{"compound": "a-InGaZnO4", "system": "O atom (bonded to 1 In, 1 Ga and 1 Zn; 1.66 Å from the defect) at interstitial H (charge -1; as a hydroxyl; nearest metals Zn at 2.3 Å, Ga at 2.5 Å, Zn at 2.8 Å, Ga at 2.9 Å and Ga at 3.2 Å)", "method": "HSE06 on r²SCAN geometries", "remark": "such values missed their lab check; a learned potential made the glass; it may ionize in a larger cell; metals trap two of the electrons, and in HSE06 such forms are almost never as stable as charge +1; includes a lasting rearrangement of the glass", "nuclear quadrupole coupling constant C_Q of ¹⁷O [MHz]": 3.28}